Simulation summary

Within optB88-vdW, NaSrAs in F-43m, cubic is found to have an effective mass of electrons of 0.18 m₀.
Within GW (G0W0@r2SCAN), BeCd3S2Se2 in R3m, rhombohedral is found to have a calculated minimum direct energy gap of 1.947 eV.
Within LDA, LiNaAg2I4 in I-42m, tetragonal is found to have a hole conductivity effective mass (directional harmonic mean) of 0.669 m₀.
Within GGA-PBEsol, CsCuC2 in P42/mmc, tetragonal (+1.5% uniaxial deformation along [110]) is found to have a total energy per atom referenced to zero strain of 0.081 meV atom⁻¹ and a tension-positive uniaxial stress of 0.061 GPa.
Within TM, Ta5Cr in C2/m (-2% uniaxial strain along [001]) is found to have a DOS within ~0.2 eV of EF of 1.215 states/eV per atom.
InSiCN in P3m1, trigonal was studied in GGA-PBEsol, where its ΔEf equals -0.1 eV per atom.
Pt7Ni2 in P-31m, trigonal (at 5 GPa) was studied in r²SCAN, where its net magnetization equals 0.4 μB/atom.
Within r2SCAN+D3(BJ), WTiS3Te in P3m1, trigonal is found to have a DOS within ~0.2 eV of EF of 0.415 states/eV per atom, a DOS spin polarization near EF of 28.06 % and a maximum spin magnetic moment on a single atom of 0.082 μ_B.
Within PET-MAD-S 1.6 (machine-learned potential), Hf2AgCu in P4mm is found to have a C44 of 76.27 GPa, an isotropic Poisson ratio (VRH) of 0.313, a longitudinal acoustic velocity (polycrystalline average) of 3.968 km/s, a shear sound speed (polycrystalline) of 2.070 km/s and a Debye temperature from elastic constants of 262.9 K.
Mg3Zn2CdCl6 in C2/m, monoclinic was studied in rVV10, where its hole conductivity effective mass (directional harmonic mean) equals 0.409 m₀.
Within LAK, Y2Rh3Al in R-3m (remark: doubtful: it includes the strain energy of another functional's geometry) is found to have a ΔEf of -0.9 eV per atom.
Within GGA-PBEsol, Na2PbHgCl6 in R3, rhombohedral is found to have an effective mass of electrons of 0.87 m₀.
Ga4Al3P3Sb4 in R3m, rhombohedral (shear strain of +4.5% between the [0001] and [1-100] directions) was studied in r²SCAN (remark: doubtful: the gap is so narrow that the bands may be crossed or inverted), where its calculated energy gap equals 0.0 eV.
Within LDA, CuAg in P-6m2, hexagonal is found to have a C13 of 109.8 GPa, a C33 of 250.0 GPa, a C44 of 42.37 GPa, an isotropic Poisson ratio (VRH) of 0.368, a longitudinal acoustic velocity (polycrystalline average) of 4.541 km/s and a shear sound speed (polycrystalline) of 2.075 km/s.
Within GGA-PBEsol, Na2SrS2 in P-3m1, trigonal is found to have a C13 of 25.71 GPa, a C33 of 60.17 GPa, a C44 of 27.09 GPa, an isotropic Poisson ratio (VRH) of 0.251, a longitudinal acoustic velocity (polycrystalline average) of 5.112 km/s and a shear sound speed (polycrystalline) of 2.947 km/s.
Within r²SCAN, BaMgPd2Zn2 in P-3m1, trigonal (+1% (11-20) biaxial strain, out-of-plane dimension fixed) is found to have a softest optical mode frequency at q = 0 (negative if unstable) of 56.76 cm-1.